rev-vdW-DF2 gives C6H6 on the (321) surface of molybdenum a shortest C–Mo bond length between adsorbate and surface of 2.22 Å and a longest C–C bond in the adsorbed species of 1.49 Å.